DFT results

* the reaction CH3NC(CH3)N* → CH3CNCH3* + N* on Ru/Si-terminated CsCl-type RuSi(110): rev-vdW-DF2 (remark: not checked against measurements) reaction energy for separately adsorbed reactants and products 0.21 eV
* the aqueous reaction SiHF2(SiH3) + H2O → SiHF2(OH) + SiH4, undissociated molecules at 1 mol/L in pure water, no explicit solvent: DLPNO-CCSD(T)/CBS//B3LYP-D4 plus ωB97M-V/SMD solvation (remark: checked against only a few measurements) Gibbs free energy of reaction at 25 °C -132.5 kJ mol⁻¹
* clean (100)-oriented TiN surface, C atom (in C8H10O2Ru; bonded to O and Ru; C-O 1.20 Å, C-Ru 1.84 Å) of the adsorbed product of the step Ru(dmbd)(CO)3 → Ru(dmbd)(CO)2* + CO* (dmbd = 2,3-dimethylbutadiene), surface coverage 0.86 nm⁻²: r2SCAN ΔSCF on r2SCAN+rVV10 geometries (remark: not checked against measurements; the product may have lower forms) C 1s CLS with the bare-surface work function added, vs. gaseous Ru(dmbd)(CO)₃ (C site bonded to O and Ru) -4.52 eV, initial-state part of the C 1s shift (relative to C bonded to O and Ru in gaseous Ru(dmbd)(CO)3, after adding the adsorbate-free surface's work function) -1.73 eV, final-state (screening) part of the C 1s shift (relative to C bonded to O and Ru in gaseous Ru(dmbd)(CO)3, after adding the adsorbate-free surface's work function) -2.79 eV
* gaseous [NbCl5]2: PBE0-D3(BJ) smallest Nb-Cl interatomic distance, central atom to ligand 2.256 Å, longest Nb-Cl bond length, centre to ligand 2.557 Å, central Nb atomic charge from intrinsic atomic orbitals 1.26 e, central-atom Nb charge from Bader charge analysis 2.47 e, internuclear distance between the central atoms 3.970 Å
* aqueous cleavage of the Si-O bond of SiF3-OB(OH)3⁻ (a cluster model of borosilicate glass) by F⁻, extra explicit waters: 3, etchant: 1 M, mechanism: associative: ωB97M-V/C-PCM//B3LYP-D4 (remark: this method missed its lab check; continuum solvation is poor at so high a charge) Gibbs free energy barrier at 25 °C (largest rise from the reactants or any preceding minimum) 51.9 kJ mol⁻¹, log₁₀(k_TST/s⁻¹) per bond (25 °C, [etchant] = 1 M) 3.7
* bare Pt(111), reaction MoF6 → MoF5* + F*, 1.07 nm² cell, gas at 10 Pa: transition-state theory on optB88-vdW//r2SCAN+rVV10 (remark: r2SCAN+rVV10 missed its lab check on sticking probabilities; a higher saddle may lie on the way; a structure isn't fully relaxed; its electronic state is in doubt; the product can fall back, so it assumes a further step that takes 1 s) base-10 logarithm of the per-site net rate in s⁻¹ at 150 °C, assuming no competing reactions -15.6, base-10 logarithm of the per-site net rate in s⁻¹ at 250 °C, assuming no competing reactions -14.7, base-10 logarithm of the per-site net rate in s⁻¹ at 350 °C, assuming no competing reactions -14.1, base-10 logarithm of the per-site net rate in s⁻¹ at 450 °C, assuming no competing reactions -13.6
* gaseous BOF, name: fluorooxoboron: CCSD(T)//ωB97X-D3(BJ) (remark: not checked against measurements; the ion is at best metastable) EA_ad -0.12 eV, vertical detachment energy (VDE) of the anion 1.07 eV
* amorphous indium gallium zinc oxide with an atomic ratio of In:Ga:Zn = 3:1:1, Ga atom (bonded to 4 O at 1.81 to 1.93 Å), quenched sample no. 3, free of defects: LAK on r2SCAN geometries (remark: such values missed their lab check; a learned potential made the glass) ⁷¹Ga QCC (C_Q) -21.7 MHz
* gas-phase dissociative electron attachment e⁻ + HfEt(NMe2) → HfEt⁻ + NMe2: B2GP-PLYP-D3(BJ)//ωB97X-D3(BJ) (remark: not checked against measurements; the spin-orbit correction may lower a closed shell slightly too much) thermodynamic energy threshold E_thr at 0 K 4.12 eV
* Pt-for-Te substitution in a freestanding 2H-phase MoTe₂ monolayer: dielectric-dependent range-separated hybrid r2SCAN most stable charge state for EF at midgap 0.00 e, highest accessible stable charge state q 1 e, most negative stable charge state -1 e
* a-Si₃N₄ surface bearing 4.3 NH₂ groups and 4.3 NH groups per nm², reaction [C2H3O2]* + TiCl4 → Cl* + [C2H3O2]TiCl3 at a full inhibitor layer of acetic acid (bound by AcOH + NH2* → C2H3O2* + NH3; 4.3 per nm²), less one molecule per cell,, 1.16 nm² of surface per supercell: ωB97M-V//r2SCAN+rVV10 (remark: not checked against measurements; its edge-sharing tetrahedra may be unusually reactive; one patch of a glass that a learned potential made; the slab has a lower form) ΔETS (vs. separated reactants) 0.65 eV, transition-state energy relative to the adsorbed state 2.17 eV, ΔE, separated reactants → adsorbed products -0.43 eV, ΔEr for non-interacting reactants going to non-interacting products 0.28 eV
* anatase TiO₂ (112) (bulk I41/amd, free-standing slab, 6 cation layers), exchange of one O for 2 Cl on both faces, 1 per face per 29 Å² cell: HSE06 on r2SCAN+rVV10 geometries (remark: this method missed its lab check; the k-mesh can miss a band edge) ionisation energy from the bulk band edge (mean of both faces) 9.62 eV